Calculated properties

When N_O near the a-HfO$_{2}$/a-InGaZn$_{4}$O$_{7}$ interface (0.7 Å into the amorphous HfO2 from interface 2, at a site bonded to 3 Hf, Fermi level at the VBM of amorphous InGaZn4O7, against N2 molecules and O2 molecules) is calculated with r²SCAN (remark: one site in one model; the defect moves or rebonds away from this site; not converged with the cell's size; its depth differs with its charge; not checked against measurements), the formation energy for a defect charge of +4 is -0.35 eV. When a Zn atom (neighbours O at 1.87, 1.95, 1.98 and 1.99 Å; nearest metal Zn at 2.59 Å; 2.16 Å from the defect) at an O vacancy with one H 3.8 Å away (charge 0; as H on metal; the missing O was bonded to 2 In and 1 Zn; the metals nearest to the vacant site are Zn at 1.6 Å, Ga at 1.8 Å, Zn at 2.2 Å, Zn at 3.1 Å and In at 3.1 Å) in amorphous InGaZnO_x (In/Ga/Zn molar ratio 2/1/2) is calculated with HSE06 on r2SCAN geometries (remark: a learned potential made the glass; this form is never the stable one in HSE06), the s-orbital spin population in the atom's PAW sphere is -0.002 electrons, the α minus β p-electron population in the atom's PAW sphere is -0.003 electrons and the d-projected spin population within the atomic PAW sphere is 0.003 electrons. We ran RPBE//r2SCAN+rVV10 on the reaction GeH4(g) → GeH3* + H* (dissociative adsorption; GeH3 goes to the B atom and H to the Ge atom) at the two atoms of one dimer (bare Ge and bare B) on clean Ge(001)-(2×1) (2.56 nm² slab cell) (remark: r2SCAN+rVV10 missed its lab check on barriers; a barrierless path may exist; one fragment hasn't reached its own site; other bonds change too; the saddle may be that of another motion) and found that its reverse barrier is 0.92 eV. When gaseous InMe(NH2) (name: amido(methyl)indium) is calculated with G0W0@ωB97X-D3(BJ)//ωB97X-D3(BJ) (remark: not checked against measurements), the binding energy of occupied level 7, counted from the highest, with levels of like energy grouped is 14.0 eV, the binding energy of occupied level 8, counted from the highest, with levels of like energy grouped is 15.6 eV, the binding energy of occupied level 9, counted from the highest, with levels of like energy grouped is 21.7 eV, the binding energy of occupied level 10, counted from the highest, with levels of like energy grouped is 23.6 eV, the binding energy of occupied level 11, counted from the highest, with levels of like energy grouped is 24.0 eV and the binding energy of occupied level 12, counted from the highest, with levels of like energy grouped is 24.2 eV. When a surface Hf atom (bonded to 6 O, and to C of the adsorbate; 3.8 Å below the adsorbate-free surface's top heavy atom) beside intact adsorbed CF2 on a-HfO$_{2}$ with OH coverage of 6.7 nm⁻² (surface coverage 0.84 nm⁻²) is calculated with PBEsol ΔSCF on r2SCAN+rVV10 geometries (remark: its lab check passed, but had no case like this; one small patch, and a learned potential made the glass; partly dissociated, with a bond stretched by over 18%; its calibration, in a metal, may not carry over; at best metastable, as a reacted form is lower; a bond of the surface opens; less sure for a transition metal in a compound), the Hf 4f7/2 core ionization energy (relative to the vacuum level of the surface with no adsorbate, calibrated using one experimental peak) is 20.17 eV. We ran harmonic transition-state theory on r2SCAN+rVV10//rev-vdW-DF2 on the reaction Ru(PhEt)(chd)* → Ru(chd)* + PhEt* on Ru(10-15) precovered with 5.9 NH per nm² (1.69 nm² cell, PhEt: ethylbenzene, chd: 1,3-cyclohexadiene) (remark: the same calculation in rev-vdW-DF2 missed its lab check on clean surfaces' barriers; the layer rearranges into a higher form than its reference, and a lower one may exist; the search may have missed a lower arrangement of the layer; may be too fast, as any rise to the separated fragments isn't counted) and found that its log₁₀ of the reaction probability per gas-surface collision at 300 °C, without blocking by the layer is 0.0. When the band of the antisymmetric Hf-O stretch of OH bonded to Hf (one mode per cell) at the reacting site before the step Hf-O-H* + Ti(OMe)4 → Hf-O-Ti(OMe)3* + MeOH (earlier: HfCl4 binds at O-H and loses Cl as HCl, then H2O replaces the grafted group's Cl with OH, releasing HCl (three times)) on hydroxylated (101) face of α-cristobalite SiO$_{2}$ with 4.9 OH nm⁻² present as single silanols (lateral cell size 1.6 nm²) is calculated with rev-vdW-DF2, the average length of the stretching bonds is 2.038 Å. We ran HSE06 ΔSCF on r2SCAN geometries on a Zn atom (neighbours O at 1.91, 2.02, 2.09, 2.10 and 2.37 Å; nearest metal In at 2.99 Å) in amorphous InGaZnO_x (In/Ga/Zn molar ratio 4/1/1) (defect-free quenched configuration #5) (remark: not checked against measurements; a learned potential made the glass) and found that its Zn 2p BE shift vs. mean Zn BE of the defect-free film is -0.20 eV. We ran RPBE at r2SCAN's lattice on a nitrogen-on-aluminum antisite ($\mathrm{N_{Al}}$) in wurtzite AlN (q = +3, point group Cs) and found that its mean separation of the defect's nitrogen atom from 3 neighbouring nitrogen atoms is 1.378 Å. We ran PBEsol on r2SCAN geometries on Y_Cu substitutional defect in amorphous Cu$_{50}$Zr$_{50}$ (mean across local environments, one per site) (remark: not checked against measurements; a learned potential made the glass; some hops differ from the host atom's; only 1 site gave a value; sites were chosen for an easy hop of the host's atom) and found that its vacancy binding energy, E$_{b}$, with a neighbouring Cu vacancy (positive if attractive) is -0.13 eV. We ran ωB97X-D3(BJ) on the gas-phase ligand exchange Rh(EtCp)(chd) + AlCl3 → Rh(chd)Cl + Al(EtCp)Cl2 (chd: 1,3-cyclohexadiene) and found that its d(Rh–Cl) of the new bond in the first product is 2.25 Å, its Mayer bond order (MBO) of the newly formed Rh–Cl bond in the first product is 0.84, its Hirshfeld partial charge on the Rh atom of the first product is 0.31 e, its new Al–C bond length in the second product is 2.18 Å, its MBO(Al–C) for the new bond in the second product is 2.16 and its Hirshfeld charge on Al in the second product is 0.45 e. We ran rev-vdW-DF2//r2SCAN+rVV10 on the reaction O(surface) + 1/2 S2(g) → S(surface) + 1/2 O2(g) on initially bare α-Al2O3(1-102), after replacing 8.2 O per nm² by S (lateral cell area of 1.22 nm²) (remark: not checked against measurements; a rebuilt layer, which a real surface needn't reach) and found that its average ΔE of reaction over the coverage range from zero to the present coverage is 2.35 eV. We ran r2SCAN with HSE06 band edges on fluorine at the arsenic position ($\mathrm{F_{As}}$) in Al$_{3}$InAs$_{4}$ (space group P$\bar{4}$3m) (ordered alloy) and found that its no-phonon line energy for electron trapping by the defect in charge state +2 is 1.36 eV, its E$_{rel}$ (e⁻ capture at q = +2) is 0.52 eV, its average phonon energy ⟨ħω⟩ for electron trapping at a defect of charge +2 is 16 meV, its lower limit of the Huang-Rhys parameter for electron capture at q = +2 is 33.1, its classical electron capture barrier for charge state +2 is 0.35 eV and its spectral width of the emission at T = 300 K (e⁻ capture, initial q = +2) is 0.39 eV. We ran RPBE//rev-vdW-DF2 on adsorbed CH3C(CH2)NCCH3 → adsorbed CH3CNC(CH2)CH2 + adsorbed H on θ-CuAl2(101) with Al/Cu termination and found that its E$_{a}$ from the adsorbed reactant is 1.10 eV. We ran r2SCAN+rVV10//rev-vdW-DF2 on Hf(CH3O)(MeCp)2(CH2) adsorbed on Hf/N-terminated HfN(100) (remark: the same calculation in rev-vdW-DF2 missed its lab check) and found that its ΔE$_{f}$ [Hf(s), CH$_{4}$(g), H$_{2}$O(g), H$_{2}$(g) reference] is 10.38 eV. When a hydrogen–yttrium defect pair ($\mathrm{H_{i}}$–$\mathrm{Y_{Hf}}$) in zircon-type HfSiO$_{4}$ (charge -1, spin 1/2, about C1 symmetry, nucleus: Si with 4 O at 1.62 to 1.65 Å, 1.87 Å from the atom with the most spin) is calculated with r2SCAN on HSE06 geometries (remark: this charge is never the stable one; the isotropic part lacks core polarization), the ²⁹Si a$_{iso}$ is 27.0 MHz and the axial component b of the ²⁹Si hyperfine tensor (A∥ = a + 2b) is -1.57 MHz. We ran HSE06 ΔSCF on r2SCAN+rVV10 geometries on a surface Ga atom (bonded to 3 As, and to N of the adsorbate; 0.4 Å below the adsorbate-free surface's top heavy atom) beside the adsorbed product of the step N2H4 → NHNH2* + H* (N2H4 dissociates at a bond to H) on clean GaAs(110) (surface coverage 0.74 nm⁻²) (remark: its lab check passed, but had no case like this; the product may have lower forms) and found that its ΔBE(Ga 2p3/2) vs. the substrate peak is 0.35 eV. We ran r2SCAN ΔSCF on an In atom (with a share of the trapped electrons; neighbours O at 2.00, 2.17, 2.30 and 2.65 Å; nearest metal In at 2.88 Å; 4.3 Å from the defect) at interstitial H (charge -1; as a hydroxyl; nearest metals In at 2.7 Å, In at 2.8 Å, In at 2.8 Å, In at 3.0 Å and In at 3.0 Å) in amorphous InGaZnO_x (In/Ga/Zn molar ratio 10/1/1) (remark: not checked against measurements; a learned potential made the glass; metals trap two of the electrons, and in HSE06 such forms are almost never as stable as charge +1; includes a lasting rearrangement of the glass; without the cell's charged background, about 0.2 eV higher per unit of positive charge) and found that its In 3d BE shift vs. mean In BE of the defect-free film is -0.07 eV. We ran ωB97M-V/SMD//B3LYP-D4 on Ti–O bond cleavage by HCl in the titanium silicate cluster model Ti(OSiH$_{3}$)$_{2}$(OH)-OSiH$_{3}$ in aqueous solution (3 additional explicit water molecules, 1 M preassociated etchant, incoming ligand binds to the metal first) (remark: this method missed its lab check; includes the metal's uptake of water; the metal may hold too few waters; forms with a further bridge, which can be much lower, were left out) and found that its Gibbs free energy of the reactant complex relative to the separated reactants at 25 °C is -25.7 kJ/mol, its G(TS1) − G(separated reactants) for Ti–Cl formation at 25 °C is 23.9 kJ/mol, its intermediate free energy referenced to the free reactants (bond not yet broken, entering group other than water bonded to the metal, 25 °C) is -3.2 kJ/mol, its ΔG(isolated reactants → transition state 2) for cleavage of the Ti–O bond at 25 °C is 28.7 kJ/mol and its ΔG(separated reactants → product complex) at 25 °C is 4.0 kJ/mol. When the recoil ejection of H from the surface of Si(111), with one H on each top Si atom, then modified (added H: 6.9 per nm²) (kick along the outward normal to the H atom, which has 1 H-Si bond to the surface and is outermost, 1.15 nm² cell at 0 K, one trajectory after a recoil of 4.243 eV) is calculated with r2SCAN molecular dynamics, the force on hydrogen directed back towards the surface at 1.94 fs is 2.20 eV/Å, the force on hydrogen directed back towards the surface at 4.16 fs is 2.75 eV/Å, the force on hydrogen directed back towards the surface at 7.02 fs is 1.93 eV/Å, the force on hydrogen directed back towards the surface at 11.61 fs is 0.90 eV/Å and the force on hydrogen directed back towards the surface at 20.76 fs is 0.32 eV/Å. When an O atom (bonded to 2 In, 1 Ga and 1 Zn at 1.93 to 2.27 Å) in amorphous InGaZnO_x (In/Ga/Zn molar ratio 3/2/1) (defect-free quenched configuration #7) is calculated with LAK on r2SCAN geometries (remark: such values missed their lab check; a learned potential made the glass), the ¹⁷O quadrupolar coupling constant C_Q is 2.99 MHz. When Ge/RuAl(110) (single adatom, bare surface) is calculated with rev-vdW-DF2 (remark: the same calculation in r2SCAN+rVV10 missed its lab check on barriers), the surface migration energy by the hopping mechanism, easiest direction is 0.945 eV and the hopping diffusion barrier along the second easiest direction is 0.955 eV. When the reaction cyclo[CH2CH2CH2CH2CH]* → cyclo[CH2CH2CH2CHCH]* + H* on Al-terminated Ni2Al3(10-11) is calculated with harmonic transition-state theory on rev-vdW-DF2 (remark: this method missed its lab check on barriers), the log10 of the forward rate coefficient in s⁻¹ at 200 °C is 2.7, the log10 of the forward rate coefficient in s⁻¹ at 300 °C is 4.6, the log10 of the forward rate coefficient in s⁻¹ at 400 °C is 5.9 and the log10 of the reverse rate constant in s⁻¹ at 300 °C, per site at unit coverages is 1.6. We ran r2SCAN+rVV10 on r2SCAN geometries on an extra Mo atom in amorphous Ga2O3 (charge +3, Fermi level at mid-gap, mean over cells' lowest sites) (remark: not checked against measurements; a learned potential made the glass; charge or spin leaves the guest in some cells) and found that its solution energy referenced to bulk Mo is -2.81 eV. When N diffusion into the Mo(100) surface (5.0 nitrogen adatoms per square nanometer (4 per cell), all left on the surface but the most weakly bound, which moves from its best surface site to its best buried site no deeper than 2.15 Å) is calculated with rev-vdW-DF2 (remark: not checked against measurements), the energy barrier for the entire pathway, neglecting zero-point vibrational energy is 2.45 eV, the ZPE-corrected barrier minus uncorrected barrier is 0 eV and the kinetic prefactor (300 °C) is 4.3e+12 s⁻¹. When an O atom (neighbours Zn at 1.98 Å (which has 4 O), In at 2.08 Å (5 O), In at 2.13 Å (5 O), In at 2.54 Å (4 O); 3.09 Å from the defect) at an O vacancy (charge 0; the missing O was bonded to 3 In; nearest metals In at 1.9 Å, In at 2.0 Å, In at 2.1 Å, Zn at 2.9 Å and Ga at 3.4 Å) in a-InGaZnO$_{4}$ (cooling rate 3 K/ps) (broadening width 1 eV, energies corrected to reproduce the experimental peak in ZnO) is calculated with LAK with a full core hole on r2SCAN geometries (remark: not checked against measurements; a learned potential made the glass), the peak absorption cross section at the oxygen K edge (1st peak out of 4) is 0.87 Mb, the oxygen K-edge photoabsorption cross section at peak 2 of 4 is 0.95 Mb, the σ$_{abs}$ at the 3rd of 4 O K-edge peaks is 0.71 Mb and the O K-edge XAS peak cross-section (peak 4 of 4) is 0.42 Mb. We ran HSE06 on r2SCAN geometries on an In atom (bonded to 5 O; 3.20 Å from the defect) at interstitial H (charge -1; as H on metal; nearest metals In at 1.8 Å, In at 2.0 Å, Ga at 2.8 Å, Ga at 2.8 Å and In at 3.2 Å) in amorphous In-Ga mixed oxide with a molar In-to-Ga ratio of 1:5 (remark: such values missed their lab check, which had only other elements; a learned potential made the glass; usually not the lowest form at this charge; includes a lasting rearrangement of the glass) and found that its ¹¹⁵In quadrupolar coupling constant C_Q is -278 MHz. We ran RPBE//rev-vdW-DF2 on WCl* → W* + Cl* on Si-terminated tetragonal WSi$_{2}$(112) with 4.8 preadsorbed I atoms per nm² (simulation cell of 1.24 nm² in the surface plane) (remark: this method puts whole depositions too far uphill; the surface itself rearranges; the layer rearranges into a higher form than its reference, and a lower one may exist) and found that its reaction energy at infinite separation of the adsorbed species is 0.22 eV. We ran LAK on r2SCAN geometries on 4H-SiC (space group P6₃mc) in which Be replaces 2.78% of the C atoms (1.3×10²¹ cm⁻³) (periodically repeated neutral dopants, k site coordinated by 4 Si, r2SCAN lattice constants of the pristine host, site symmetry 3m, no SOC) (remark: not checked against measurements; another form is close in energy, and other methods may prefer it; the valence band edge is ill-defined) and found that its calculated mean energy of the second-lowest minority-spin Be p level in the gap (above the valence band edge) is 1.56 eV, its calculated bottom of the second-lowest minority-spin Be p level in the gap (above the valence band edge) is 1.03 eV, its calculated top of the second-lowest minority-spin Be p level in the gap (above the valence band edge) is 2.02 eV, its filling of the second-lowest minority-spin Be p level in the gap is 2.0 % and its share on Be of the second-lowest minority-spin Be p level in the gap is 26 %. When interstitial O atom in the vicinity of the a-Al$_{2}$O$_{3}$/a-SiO$_{2}$ interface (d = 2.0 Å from interface 1 into a-Al$_{2}$O$_{3}$, bonding: 3 Al (q = +2), 4 Al (q = -2)) is calculated with HSE06 (remark: one site in one model; the defect moves or rebonds away from this site; this method missed its lab check), the A$_{iso}$(17O) of the atom with the highest spin population, q = +1 is -55.6 MHz. When an In atom (bonded to 5 O at 2.09 to 2.18 Å) in amorphous In-Zn mixed oxide with a molar In-to-Zn ratio of 2:1 (defect-free quenched configuration #5) is calculated with LAK on r2SCAN geometries (remark: such values missed their lab check, which had only other elements; a learned potential made the glass), the ¹¹⁵In quadrupolar coupling constant C_Q is 154 MHz. We ran ωB97X-D3(BJ) on the reactant complex of the gas-phase ligand exchange HfH2(CH3O)2 + BH3 → HfH3(CH3O) + BH2OCH3 (singlet) and found that its scissile Hf–O bond distance is 1.91 Å, its Hf-O Mayer bond order (bond broken by the reaction) is 1.10, its scissile B–H bond distance is 1.26 Å, its B-H Mayer bond order (bond broken by the reaction) is 0.67, its hafnium–hydrogen distance for the bond that the reaction forms is 2.11 Å and its Mayer bond order (MBO) of the Hf–H bond created during the reaction is 0.29.